{"compound": "In3PAs2", "space_group": "Imm2", "method": "GFN1-xTB (tight binding)", "shear modulus (Hill average) [GPa]": 17.43, "Young's modulus (Hill average) [GPa]": 47.49, "Poisson's ratio (Hill average)": 0.362, "Vickers hardness (empirical estimate) [GPa]": 2.632, "longitudinal speed of sound in a polycrystal [km/s]": 3.908, "transverse speed of sound in a polycrystal [km/s]": 1.816}